Relaxed structures from a DFT study of Cd on Ga's site at the threading screw (c-type) dislocation in GaN (P63mc)

They can include metastable forms and reference structures, such as a clean host or a free molecule. Learned potentials proposed many of the starting structures, and made any amorphous part.

The defect in the dipole's cell (CdGa335N336, charge -1), relaxed in r2SCAN:
672
Lattice="17.5781 -19.2567 2.5678 20.6375 19.2567 -2.5087 0 0 10.3674" pbc="T T T"
N 15.38 13.301 -1.406
N 16.967 10.534 -1.343
N 23.314 10.563 -1.297
N 24.896 13.331 -1.288
N 20.14 10.551 -1.242
N 18.548 13.312 -1.197
N 21.723 13.324 -1.162
N 20.117 16.085 -0.957
N 23.293 16.095 -0.992
Ga 13.75 8.701 -0.921
Ga 26.52 8.732 -0.871
Ga 15.346 11.457 -0.809
Ga 15.343 5.951 -0.657
Ga 24.924 5.984 -0.657
Ga 16.941 8.704 -0.685
Ga 23.33 8.727 -0.657
Ga 24.925 11.479 -0.725
Ga 20.136 8.717 -0.594
Ga 18.536 11.461 -0.623
Ga 21.731 11.471 -0.595
Ga 16.932 14.214 -0.587
Ga 18.54 5.964 -0.504
Ga 21.733 5.978 -0.501
Ga 20.126 14.215 -0.466
Ga 23.321 14.224 -0.509
N 4.255 3.242 -0.253
Ga 16.951 3.214 -0.322
Ga 20.141 3.226 -0.269
Ga 23.321 3.242 -0.329
Ga 18.512 16.964 -0.257
Ga 21.701 16.967 -0.231
N 32.939 3.292 -0.062
Ga 12.197 0.462 0.023
Ga 15.384 0.468 -0.004
Ga 18.567 0.471 0.011
Ga 21.737 0.484 0.022
Ga 24.879 0.515 0.002
N 7.497 3.23 0.059
N 9.263 0.389 0.236
Ga 2.638 2.288 0.229
Ga 17.008 -2.283 0.328
Ga 23.384 -2.263 0.385
Ga 5.829 2.287 0.353
Ga 34.471 2.28 0.366
N 28.246 -3.171 0.471
Ga 13.826 -2.282 0.486
Cd 31.214 2.021 0.483
N 9.052 5.95 0.501
N 31.22 5.966 0.494
Ga 26.563 -2.236 0.609
N 29.379 3.303 0.735
N 10.619 8.703 0.692
Ga 24.98 -5.016 0.78
N 8.948 -3.144 0.781
N 10.738 3.214 0.808
Ga 32.876 5.006 0.838
N 29.654 8.74 0.752
N 7.431 -5.922 0.926
Ga 12.244 -5.022 0.914
Ga 10.634 -2.243 0.942
Ga 9.05 2.385 0.873
Ga 7.393 5.032 0.872
N 12.22 5.944 0.971
N 28.04 6.007 0.965
N 13.791 8.696 1.035
Ga 10.65 -7.77 1.149
Ga 26.568 -7.783 1.076
N 31.375 -3.158 1.117
Ga 8.985 7.779 1.147
N 26.474 8.749 1.083
N 15.391 11.438 1.144
Ga 28.153 -4.996 1.174
N 24.896 11.504 1.23
N 5.814 -3.162 1.318
N 15.37 5.92 1.3
N 24.892 5.964 1.297
N 16.963 8.686 1.269
N 23.309 8.725 1.297
N 18.555 11.461 1.33
Ga 29.74 -7.786 1.436
Ga 9.063 -4.984 1.369
N 13.798 3.137 1.44
N 26.44 3.182 1.373
Ga 10.581 5.024 1.39
Ga 29.69 5.046 1.374
N 20.137 8.706 1.359
N 21.725 11.481 1.358
N 16.981 14.218 1.365
N 23.309 14.255 1.445
Ga 7.478 -7.769 1.508
N 34.518 -3.166 1.499
Ga 29.743 -2.172 1.514
N 18.548 5.933 1.451
N 21.724 5.95 1.453
Ga 12.162 7.787 1.534
N 20.141 14.236 1.486
N 16.968 3.166 1.635
N 23.312 3.187 1.628
Ga 28.104 7.825 1.571
Ga 13.756 10.537 1.638
Ga 31.327 -5.024 1.661
N 7.163 -0.371 1.665
N 28.233 0.374 1.722
N 20.144 3.18 1.687
Ga 26.519 10.576 1.728
N 18.555 16.995 1.695
N 21.717 17.003 1.723
Ga 5.876 -5.03 1.789
N 1.022 -0.408 1.847
N 4.164 -0.389 1.805
N 32.845 -0.34 1.843
Ga 26.523 5.062 1.839
Ga 15.346 7.783 1.838
Ga 15.37 13.257 1.825
Ga 7.396 -2.252 1.892
N 36.061 -0.405 1.904
Ga 28.097 2.323 1.874
Ga 13.75 5.028 1.869
Ga 24.928 7.815 1.863
Ga 16.95 10.527 1.887
Ga 23.333 10.562 1.933
Ga 24.927 13.323 1.94
N 29.536 -0.255 2.049
N 12.25 0.291 1.979
N 15.412 0.396 1.952
N 18.586 0.419 1.967
N 21.769 0.426 1.98
N 24.967 0.417 1.965
Ga 18.543 7.791 1.999
Ga 21.737 7.806 2.009
Ga 20.14 10.546 1.988
Ga 18.545 13.285 2.031
Ga 32.894 -2.268 2.123
Ga 12.228 2.22 2.056
Ga 16.948 5.042 2.1
Ga 23.334 5.061 2.098
Ga 21.734 13.304 2.067
N 18.625 -16.021 2.245
Ga 4.248 -2.278 2.188
N 2.621 2.352 2.185
Ga 20.143 5.052 2.17
Ga 23.322 16.06 2.235
N 15.435 -16.029 2.297
N 17.016 -2.335 2.283
N 20.207 -2.325 2.266
N 23.41 -2.323 2.344
Ga 8.805 0.344 2.31
Ga 15.379 2.289 2.321
Ga 24.922 2.318 2.302
N 5.806 2.38 2.302
N 34.424 2.361 2.337
Ga 20.128 16.044 2.271
N 13.837 -2.359 2.438
Ga 18.56 2.301 2.403
Ga 21.743 2.31 2.406
N 17.007 -13.285 2.499
N 20.215 -13.282 2.508
N 18.614 -5.068 2.488
N 21.812 -5.062 2.535
N 18.61 -10.546 2.606
N 17.013 -7.808 2.632
N 20.213 -7.805 2.617
N 15.419 -5.078 2.588
N 26.644 -2.341 2.589
Ga 2.597 0.463 2.585
Ga 5.715 0.474 2.584
N 13.801 -13.266 2.654
N 23.426 -13.289 2.69
N 15.408 -10.542 2.686
N 21.816 -10.545 2.683
N 25.009 -5.051 2.736
Ga 17.005 -0.452 2.704
Ga 20.182 -0.444 2.708
Ga 23.371 -0.431 2.736
Ga 34.464 0.459 2.659
Ga 37.647 0.456 2.657
Ga 31.345 0.631 2.72
Ga 17.029 -16.975 2.796
N 13.813 -7.812 2.8
N 23.413 -7.801 2.754
Ga 13.845 -0.458 2.756
Ga 26.58 -0.424 2.75
N 8.964 2.271 2.829
N 31.142 2.503 2.813
N 7.422 5.06 2.826
N 32.845 5.108 2.804
N 25.016 -10.552 2.914
N 12.198 -10.532 2.917
N 12.233 -5.087 2.866
N 10.68 -2.419 2.902
N 26.601 -7.802 3.031
Ga 18.617 -3.2 2.982
Ga 21.804 -3.189 3.017
Ga 4.201 3.213 2.974
Ga 15.414 -14.227 3.115
Ga 18.607 -14.221 3.055
Ga 21.793 -14.22 3.145
N 10.61 -7.765 3.107
N 28.201 -5.069 3.132
Ga 15.444 -3.209 3.071
Ga 10.716 -0.533 3.109
N 9.031 7.766 3.106
Ga 17.015 -11.471 3.236
Ga 20.201 -11.465 3.238
Ga 17.029 -5.959 3.207
Ga 20.21 -5.95 3.184
Ga 25.004 -3.165 3.187
Ga 32.833 3.229 3.229
Ga 15.432 -8.717 3.345
Ga 18.614 -8.712 3.257
Ga 21.797 -8.706 3.322
Ga 23.392 -5.941 3.309
N 9.011 -4.988 3.329
Ga 7.376 3.179 3.271
N 29.612 5.073 3.328
Ga 13.83 -11.464 3.39
Ga 23.384 -11.467 3.401
N 29.785 -7.801 3.393
Ga 13.853 -5.973 3.389
Ga 12.303 -3.239 3.369
N 10.627 4.971 3.352
Ga 24.975 -8.711 3.535
N 7.433 -7.749 3.465
N 29.93 -2.484 3.457
N 12.204 7.751 3.492
N 28.06 7.817 3.527
Ga 12.238 -8.705 3.577
Ga 26.558 -5.952 3.598
N 31.418 -5.091 3.61
N 13.791 10.524 3.595
Ga 10.649 -11.472 3.692
Ga 10.656 -5.932 3.733
N 5.845 -4.977 3.747
Ga 28.194 -3.234 3.687
Ga 8.978 5.925 3.725
Ga 31.282 5.955 3.715
N 26.485 10.574 3.683
N 27.945 2.266 3.826
N 13.795 4.985 3.827
N 26.457 5.052 3.796
N 15.377 7.762 3.793
N 24.893 7.808 3.818
N 16.969 10.53 3.84
N 15.385 13.291 3.777
Ga 9.064 -8.692 3.913
Ga 28.15 -8.713 3.863
N 7.43 -2.17 3.851
Ga 29.638 3.222 3.908
Ga 10.572 8.699 3.919
N 20.143 10.548 3.941
N 23.314 10.564 3.887
N 24.897 13.332 3.896
Ga 29.751 -5.966 4.018
Ga 9.08 -3.164 3.985
N 12.241 2.178 4.001
Ga 10.564 3.138 4.001
N 18.553 7.778 3.952
N 21.725 7.795 3.962
Ga 29.702 8.725 3.979
N 18.555 13.302 3.984
N 21.726 13.322 4.021
N 33.001 -2.276 4.064
N 4.257 -2.231 4.143
Ga 29.73 -0.701 4.114
N 16.966 5.012 4.055
N 20.138 5.027 4.123
N 23.303 5.042 4.051
Ga 7.478 -5.928 4.153
Ga 12.153 5.932 4.198
Ga 28.101 5.987 4.189
N 20.124 16.079 4.226
N 23.296 16.094 4.191
N 15.381 2.248 4.275
N 24.865 2.285 4.253
Ga 13.749 8.698 4.263
Ga 26.518 8.737 4.313
Ga 31.399 -3.303 4.367
N 18.555 2.266 4.357
N 21.722 2.276 4.36
Ga 15.347 11.45 4.375
Ga 5.896 -3.174 4.543
N 2.648 0.503 4.538
N 5.851 0.536 4.517
Ga 15.343 5.95 4.527
Ga 24.921 5.989 4.526
Ga 16.941 8.701 4.499
Ga 23.329 8.728 4.527
Ga 24.924 11.48 4.459
N 34.507 0.489 4.612
N 37.679 0.494 4.61
Ga 26.502 3.258 4.593
Ga 20.136 8.715 4.59
Ga 18.539 11.454 4.561
Ga 21.732 11.47 4.588
Ga 16.942 14.197 4.595
Ga 34.531 -3.235 4.72
N 13.776 -0.507 4.713
N 16.976 -0.489 4.659
N 20.156 -0.482 4.662
N 23.31 -0.479 4.689
N 26.394 -0.484 4.709
N 31.314 0.374 4.657
Ga 13.742 3.2 4.663
Ga 18.54 5.963 4.68
Ga 21.732 5.978 4.682
Ga 20.129 14.211 4.717
Ga 23.322 14.223 4.675
N 17.005 -16.914 4.753
N 18.6 -3.225 4.937
Ga 7.506 -0.403 4.904
Ga 28.005 0.519 4.909
N 4.252 3.241 4.931
Ga 16.951 3.214 4.862
Ga 20.141 3.226 4.916
Ga 23.32 3.245 4.856
Ga 18.52 16.953 4.926
N 18.605 -14.173 5.01
N 15.393 -3.23 5.027
N 21.804 -3.222 4.973
Ga 32.915 -0.518 5.046
Ga 4.257 -0.448 5.038
Ga 21.705 16.965 4.953
N 15.405 -14.174 5.073
N 21.802 -14.166 5.099
N 20.213 -5.963 5.138
N 25.014 -3.219 5.147
Ga 1.056 -0.459 5.075
Ga 36.086 -0.47 5.129
N 10.465 -0.404 5.09
N 17.007 -11.439 5.19
N 20.209 -11.437 5.192
N 18.611 -8.701 5.211
N 17.007 -5.964 5.161
Ga 12.197 0.463 5.207
Ga 15.384 0.468 5.18
Ga 18.567 0.471 5.195
Ga 21.737 0.484 5.206
Ga 24.88 0.515 5.184
N 7.496 3.23 5.242
N 32.838 3.236 5.198
N 13.806 -11.429 5.345
N 15.407 -8.698 5.299
N 21.815 -8.704 5.276
N 13.797 -5.959 5.345
N 23.418 -5.964 5.266
N 12.168 -3.203 5.332
N 23.41 -11.45 5.355
N 9.263 0.39 5.42
Ga 2.633 2.289 5.412
Ga 15.402 -16.056 5.52
Ga 18.598 -16.049 5.474
N 12.199 -8.694 5.534
N 25.014 -8.72 5.491
Ga 17.008 -2.283 5.512
Ga 20.196 -2.277 5.493
Ga 5.828 2.287 5.536
N 26.615 -5.965 5.556
N 28.237 -3.189 5.645
Ga 23.383 -2.262 5.569
Ga 34.468 2.266 5.551
Ga 17.008 -13.303 5.727
Ga 20.192 -13.296 5.737
N 10.605 -11.448 5.65
N 10.592 -5.93 5.693
Ga 18.612 -5.033 5.717
Ga 13.826 -2.282 5.67
N 9.051 5.948 5.685
N 31.225 5.972 5.674
Ga 18.606 -10.544 5.836
N 28.198 -8.73 5.821
Ga 20.205 -7.786 5.847
Ga 15.427 -5.037 5.819
Ga 21.799 -5.027 5.763
Ga 26.564 -2.235 5.791
Ga 31.278 2.258 5.832
Ga 13.829 -13.294 5.875
Ga 23.375 -13.302 5.916
Ga 15.424 -10.544 5.916
Ga 21.792 -10.542 5.912
N 9.019 -8.691 5.869
Ga 17.02 -7.789 5.863
N 29.582 3.208 5.867
N 10.618 8.7 5.876
N 29.656 8.735 5.936
Ga 13.833 -7.789 6.03
Ga 23.39 -7.785 5.982
N 29.792 -5.96 5.976
Ga 24.98 -5.016 5.963
N 8.949 -3.143 5.964
N 10.738 3.214 5.992
Ga 32.875 5.029 6.033
Ga 24.977 -10.555 6.142
Ga 12.237 -10.542 6.144
N 7.431 -5.92 6.11
Ga 12.244 -5.021 6.097
Ga 10.635 -2.242 6.126
Ga 9.05 2.385 6.057
Ga 7.392 5.032 6.056
N 28.064 5.969 6.145
N 12.22 5.943 6.155
N 13.792 8.693 6.219
Ga 10.651 -7.768 6.333
Ga 26.566 -7.786 6.258
N 31.391 -3.182 6.296
Ga 8.984 7.778 6.331
N 26.484 8.735 6.268
N 15.393 11.431 6.328
Ga 28.147 -5.01 6.357
N 24.9 11.498 6.414
N 5.815 -3.162 6.502
Ga 29.713 5.011 6.522
N 15.371 5.919 6.484
N 24.905 5.954 6.482
N 16.965 8.683 6.453
N 20.14 8.702 6.543
N 23.315 8.72 6.481
N 18.559 11.453 6.514
N 21.728 11.478 6.542
N 16.99 14.198 6.548
Ga 29.74 -7.791 6.62
Ga 9.064 -4.982 6.552
N 13.799 3.137 6.624
N 26.505 3.17 6.551
Ga 10.581 5.024 6.574
N 18.551 5.931 6.635
N 21.73 5.947 6.637
N 23.312 14.253 6.629
Ga 7.478 -7.767 6.691
N 34.539 -3.192 6.674
Ga 29.725 -2.236 6.676
Ga 12.162 7.786 6.718
Ga 28.115 7.803 6.749
N 20.143 14.232 6.671
Ga 31.33 -5.039 6.849
N 7.164 -0.37 6.849
N 16.97 3.166 6.819
N 23.332 3.184 6.812
Ga 13.756 10.534 6.822
N 28.236 0.352 6.882
N 20.152 3.179 6.871
Ga 26.523 10.567 6.911
N 18.556 16.987 6.88
N 21.719 17.001 6.907
Ga 5.877 -5.029 6.972
N 1.029 -0.41 7.03
N 4.167 -0.39 6.988
N 32.924 -0.418 6.998
Ga 28.164 2.293 7.043
Ga 26.536 5.05 7.026
Ga 15.346 7.782 7.022
Ga 24.933 7.808 7.047
Ga 15.372 13.251 7.008
Ga 7.397 -2.252 7.075
N 36.08 -0.418 7.088
N 15.413 0.396 7.136
N 24.974 0.413 7.147
Ga 13.75 5.027 7.053
Ga 16.952 10.524 7.071
Ga 23.336 10.559 7.117
Ga 24.93 13.319 7.124
N 29.512 -0.323 7.205
N 12.251 0.29 7.162
N 18.587 0.419 7.151
N 21.773 0.426 7.163
Ga 12.229 2.22 7.24
Ga 18.545 7.789 7.183
Ga 21.74 7.803 7.193
Ga 20.144 10.542 7.172
Ga 18.551 13.276 7.216
Ga 32.921 -2.317 7.303
Ga 16.949 5.042 7.284
Ga 23.341 5.059 7.282
Ga 21.736 13.301 7.251
N 18.617 -16.02 7.429
Ga 4.249 -2.278 7.371
N 20.207 -2.325 7.449
N 2.626 2.352 7.367
Ga 20.146 5.051 7.354
Ga 23.323 16.058 7.418
N 15.41 -16.022 7.476
N 17.016 -2.335 7.466
N 23.409 -2.322 7.528
Ga 8.806 0.345 7.494
Ga 15.38 2.289 7.505
Ga 24.951 2.314 7.479
N 34.476 2.334 7.505
N 5.808 2.38 7.486
Ga 20.131 16.041 7.454
N 13.837 -2.36 7.622
Ga 18.564 2.301 7.587
Ga 21.754 2.31 7.589
N 17.004 -13.286 7.683
N 20.214 -13.283 7.692
N 18.613 -5.069 7.671
N 21.81 -5.062 7.718
N 13.797 -13.279 7.833
N 18.609 -10.546 7.789
N 17.012 -7.809 7.816
N 20.213 -7.805 7.801
N 15.419 -5.078 7.772
N 26.641 -2.344 7.771
Ga 34.485 0.437 7.848
Ga 2.601 0.463 7.769
Ga 5.717 0.475 7.768
Ga 31.379 0.474 7.782
Ga 37.657 0.453 7.839
N 31.287 2.36 7.811
N 23.425 -13.29 7.873
N 15.406 -10.547 7.87
N 21.815 -10.546 7.867
N 23.412 -7.802 7.937
N 25.006 -5.053 7.919
Ga 13.845 -0.458 7.94
Ga 17.006 -0.452 7.888
Ga 20.184 -0.444 7.892
Ga 23.375 -0.43 7.92
Ga 26.585 -0.425 7.936
Ga 17.017 -16.971 7.975
N 13.813 -7.813 7.984
N 12.233 -5.088 8.05
N 8.965 2.271 8.013
N 7.422 5.06 8.009
N 32.844 5.098 7.975
N 25.014 -10.555 8.098
N 12.198 -10.534 8.101
N 10.68 -2.42 8.086
Ga 18.605 -14.22 8.24
N 26.597 -7.81 8.214
Ga 18.617 -3.2 8.165
Ga 21.804 -3.188 8.201
Ga 4.204 3.213 8.157
Ga 15.415 -14.227 8.305
Ga 21.792 -14.22 8.329
N 10.61 -7.768 8.291
N 28.188 -5.091 8.314
Ga 15.444 -3.209 8.255
Ga 10.716 -0.534 8.294
N 9.031 7.766 8.289
Ga 17.015 -11.472 8.42
Ga 20.2 -11.466 8.422
Ga 18.613 -8.712 8.441
Ga 17.028 -5.96 8.391
Ga 20.209 -5.951 8.367
Ga 25.001 -3.166 8.369
Ga 32.898 3.202 8.388
Ga 15.431 -8.719 8.529
Ga 21.796 -8.707 8.506
Ga 23.39 -5.942 8.493
N 9.011 -4.989 8.513
Ga 7.377 3.18 8.455
N 10.627 4.971 8.536
N 29.623 5.035 8.488
Ga 13.828 -11.469 8.574
Ga 23.382 -11.469 8.585
N 7.434 -7.751 8.649
N 29.784 -7.808 8.577
Ga 13.853 -5.974 8.572
Ga 12.303 -3.24 8.553
N 29.902 -2.561 8.601
Ga 24.971 -8.716 8.719
N 12.204 7.752 8.676
N 28.065 7.803 8.705
Ga 12.239 -8.706 8.761
Ga 26.549 -5.963 8.784
N 31.418 -5.106 8.797
N 13.791 10.528 8.779
Ga 10.65 -11.472 8.88
Ga 10.656 -5.934 8.917
N 5.846 -4.979 8.931
Ga 28.172 -3.262 8.875
Ga 8.979 5.926 8.909
Ga 31.29 5.936 8.903
N 26.487 10.569 8.866
Ga 28.149 -8.716 9.047
N 7.431 -2.17 9.034
N 27.935 2.22 8.996
N 13.795 4.986 9.01
N 26.464 5.037 8.982
N 15.377 7.763 8.977
N 24.896 7.803 9.001
Ga 9.064 -8.695 9.097
N 18.553 7.779 9.136
N 21.725 7.795 9.145
Ga 10.573 8.701 9.103
Ga 29.748 -5.973 9.201
Ga 9.08 -3.165 9.169
N 33.014 -2.335 9.244
Ga 29.684 -0.777 9.226
N 12.241 2.178 9.184
Ga 10.564 3.138 9.184
Ga 29.536 3.26 9.196
N 16.966 5.012 9.239
N 23.304 5.04 9.235
Ga 29.703 8.72 9.163
Ga 7.479 -5.93 9.337
N 4.258 -2.232 9.327
N 20.138 5.028 9.307
N 24.862 2.279 9.429
Ga 12.153 5.933 9.382
Ga 28.102 5.982 9.383
Ga 31.385 -3.31 9.547
N 15.381 2.248 9.458
N 18.555 2.266 9.54
N 21.721 2.275 9.542
Ga 5.896 -3.175 9.726
N 31.308 0.132 9.652
N 2.648 0.501 9.722
N 5.851 0.536 9.701
N 16.976 -0.489 9.843
N 20.156 -0.482 9.846
N 34.492 0.472 9.805
N 37.678 0.489 9.794
Ga 13.742 3.201 9.846
Ga 26.499 3.243 9.787
N 17.019 -16.917 9.932
Ga 34.54 -3.258 9.908
N 13.776 -0.507 9.896
N 23.31 -0.479 9.872
N 26.393 -0.486 9.899
N 18.6 -3.225 10.121
Ga 7.506 -0.404 10.087
Ga 28.023 0.481 10.118
N 18.606 -14.173 10.194
N 15.393 -3.23 10.211
N 21.804 -3.222 10.157
Ga 32.914 -0.569 10.217
Ga 4.257 -0.449 10.222
N 15.405 -14.179 10.261
N 21.803 -14.166 10.282
N 17.007 -5.964 10.345
N 20.213 -5.963 10.322
N 25.014 -3.22 10.33
Ga 1.056 -0.461 10.259
Ga 36.083 -0.474 10.313
N 10.465 -0.404 10.274
N 17.007 -11.44 10.374
N 20.209 -11.437 10.376
N 18.611 -8.702 10.395
N 23.419 -5.964 10.45
N 13.806 -11.436 10.528
N 23.411 -11.449 10.539
N 15.406 -8.701 10.483
N 21.815 -8.704 10.46
N 13.797 -5.961 10.529
N 12.168 -3.204 10.516
Ga 15.425 -16.063 10.71
Ga 18.605 -16.05 10.657
N 12.199 -8.699 10.718
N 25.015 -8.719 10.676
N 26.618 -5.96 10.743
Ga 20.196 -2.277 10.677
N 10.604 -11.463 10.837
Ga 17.008 -13.303 10.913
Ga 20.193 -13.295 10.921
N 10.591 -5.932 10.876
Ga 18.612 -5.033 10.901
Ga 21.799 -5.028 10.947
Ga 18.606 -10.544 11.02
N 28.198 -8.728 11.005
Ga 17.019 -7.79 11.047
Ga 20.205 -7.787 11.031
Ga 15.427 -5.038 11.002
Ga 13.825 -13.302 11.068
Ga 23.376 -13.302 11.1
Ga 15.422 -10.546 11.1
Ga 21.792 -10.542 11.096
N 9.02 -8.695 11.053
Ga 13.832 -7.792 11.214
Ga 23.39 -7.785 11.166
N 29.792 -5.955 11.159
Ga 24.978 -10.553 11.326
Ga 12.236 -10.548 11.328
